DFT results

Compound & Symmetry & Functional & Bulk modulus [GPa] \\
\hline
VTl$_3$S$_4$ & #217 & r2SCAN+rVV10 & 30 \\
RhBiCl$_6$ & #148 & r2SCAN+rVV10 & 41 \\
RuLiB & #43 & r2SCAN & 134 \\
Ni$_2$ZnTeO$_6$ & #146 & r2SCAN & 173 \\